First-principles data

Crystal  Symmetry  System  Method  Remark  Result  lab value
Al9Ta2Ti  No. 12  -  DFT-LDA  -  atomic volume 15 Å^3/atom  -
rhombohedral Bi  R-3m  -  DFT-LDA  doubtful  electronic DOS in a window of about ±0.4 eV centered on the Fermi energy 0.214 states/eV per atom  -
In3PAs2  Imm2  -  DFT-LDA  doubtful: it includes the strain energy of another functional's geometry  E_form -0.2 eV per atom  -
Bi3SbS3Te3  Pm  sheet, 2 layers  PBE+D3(BJ)  -  energy of cleavage 0.4 J/m^2  -
tetragonal zirconium oxysulfide  -  (1 0 0) slab, d_slab = 19.9 Å  r2SCAN+D3(BJ)  -  surface energy 1.3 J/m^2  -
Si2CGe  No. 156  (11-20) slab, d_slab = 3.4 Å  DFT (PBE)  doubtful: it includes the strain energy of another functional's geometry  surface energy 0.4 J/m^2  -
MoSi4C5  No. 160  nitrogen incorporated on the carbon sublattice (NC) (site 1 of 5), 6.67% N substitution  DFT (PBEsol)  doubtful: the average over energy may be far from the value at the Fermi level itself, and can even change the other way  electronic DOS in a window of about ±0.4 eV centered on the Fermi energy 0.204 states/eV per atom  -
lithium borocarbide (LiBC)  No. 194  (11-20) slab, d_slab = 5.5 Å  PBE0@PBE  -  electron affinity χ 2.8 eV  -
indium phosphide (InP)  -  (110)-oriented film, thickness ≈ 8 Å, Sb substituted for the outermost P  HSE06@PBE  -  electron affinity χ 3.5 eV  -
L21 AlRu2Nb  -  neutral aluminum on the ruthenium site (AlRu), 32-site supercell, all Δμ = 0 relative to the elemental phases  PET-MAD-S 1.6 (machine-learned potential)  -  formation enthalpy 1.3 eV  -
PtCuAl4  R-3m  -  DFT (PBEsol)  -  E_form -0.5 eV per atom  -
AlIn3N4  No. 156  -  HSE06@PBE  -  theoretical minimum direct energy gap 1.227 eV  -
willemite-II silicon nitride  -  neutral vacant nitrogen site (VN), 28-atom supercell  PBE0  -  theoretical largest eigenvalue gap in the neighborhood of the Fermi level 2.407 eV; theoretical E_LUMO − E_HOMO 0.000 eV; net spin magnetic moment per cell 1 μB; largest single-site spin moment (m_max) 0.097 μB  undoped Si3N4 (amorphous): band gap 5.0 eV (298 K)
PtSnS4  No. 10  -  PET-MAD-S 1.6+D3(BJ) (machine-learned potential)  -  E_form -0.6 eV per atom  -
Pt3Rb2S4  No. 69  -  PBE0@PBE  -  theoretical E_gap 3.2 eV  -
2H-tungsten ditelluride  -  -  LDA (VWN)  -  theoretical minimum direct energy gap 0.980 eV  -
Al4CuRh  No. 97  (1 0 0) slab, d_slab = 6.0 Å  DFT (PBE)  -  vacuum work function 4.1 eV  -
BiNa2SbO6  No. 146  -  DFT (PBE)  -  lattice parameter a 5.534 Å; c-axis lattice parameter 16.25 Å  -
Hg3Mg3SeS5  No. 8  -  DFT (PBE)  -  mean nearest-neighbour (NN) distance of sulfur for a coordination number of 4 2.539 Å; mean nearest-neighbour (NN) distance of selenium for a coordination number of 4 2.622 Å  -
Sn2Ni2CoS2  No. 12  -  r2SCAN meta-GGA  -  electronic DOS in a window of about ±0.4 eV centered on the Fermi energy 0.367 states/eV per atom; spin polarization P close to the Fermi level -18.19 %; largest single-site spin moment (m_max) 1.107 μB  -
BiSnSbTe4  No. 160  -  r2SCAN meta-GGA  -  hole conductivity effective mass (directional harmonic mean) 0.069 m₀  -
CsTlTiF6  P3m1  -  SCAN  doubtful  CBM effective mass 7.67 m₀  -
Al2InP3  No. 156  2D form, 1-layer  rVV10  -  energy of cleavage 0.9 J/m^2  -
AlInO3  No. 8  -  SevenNet-l3i5 (machine-learned potential)  -  θ_D from the mean sound velocity 455.3 K  -
zinc metasilicate (ZnSiO3)  No. 12  (0 0 1) slab, d_slab = 16.6 Å  WC  doubtful: it includes the strain energy of another functional's geometry  surface energy 0.9 J/m^2  -
lithium hydroxide (LiOH)  No. 129  2D form, 3 monolayers  PBE+D3(BJ)  -  IP 4.9 eV  -
Ti3Sb  Pm-3n  Cd substituting for Sb, 12.5% Cd  DFT (PBE)  doubtful: the average over energy may be far from the value at the Fermi level itself, and can even change the other way  electronic DOS in a window of about ±0.4 eV centered on the Fermi energy 1.496 states/eV per atom  -
AlGaIn4P6  No. 1  neutral vacant indium site (VIn) (site 2 of 4), 36-atom supercell  DFT (PBEsol)  -  average outward displacement of the defect's nearest neighbors -0.422 Å; maximum host-atom displacement 0.781 Å  -
GeSi3O8  No. 10  boron incorporated on the silicon sublattice (BSi) (site 1 of 2), on 1 of 12 sublattice sites  DFT (PBEsol)  -  lattice parameter a 4.262 Å; lattice constant b 2.727 Å; c-axis lattice parameter 8.564 Å; average distance from the dopant site to its 6 nearest neighbors 1.932 Å; atomic volume change ΔΩ/Ω_0 0.609 %  -
ZnNiMn2  No. 123  (1 1 0) slab, d_slab = 6.2 Å  PET-OMat-S (machine-learned potential)  -  surface energy 1.6 J/m^2  -
AlCuGe2P4  No. 82  neutral copper on the germanium site (CuGe) (site 1 of 2), 32-site supercell, all Δμ = 0 relative to the elemental phases  DFT (PBE)  -  formation enthalpy 1.3 eV  -
TlNaF2  R-3m  -  PET-MAD-S 1.6 (machine-learned potential)  -  E_form -2.4 eV per atom  -